According to r²SCAN, Al1 Co2 Ga1 Ta8 [P422, tetragonal] (-3% biaxial strain in the (001) plane) has a calculated band gap of 0.00 eV.